{"formula": "orthorhombic Hf3O8W", "sg": "Cmmm", "xc": "r2SCAN", "remark": "doubtful", "average DOS within approximately ±0.4 eV of the Fermi level [states/eV per atom]": 0.504}
{"formula": "tetragonal Ba3HfO9Pb2", "sg": "P4/mmm", "xc": "WC", "remark": "doubtful", "average DOS within approximately ±0.4 eV of the Fermi level [states/eV per atom]": 0.057}
{"formula": "monoclinic N7Ti3Zr4", "sg": "C2/m", "xc": "PBEsol", "average DOS within approximately ±0.4 eV of the Fermi level [states/eV per atom]": 0.368}
{"formula": "monoclinic S5Te3V2W2", "sg": "Cm", "case": "(100) in-plane biaxial strain of +2.4%", "xc": "r2SCAN+rVV10", "average DOS within approximately ±0.4 eV of the Fermi level [states/eV per atom]": 0.397, "strain energy [meV atom⁻¹]": 14.25, "mean biaxial stress (tension positive) [GPa]": 4.622}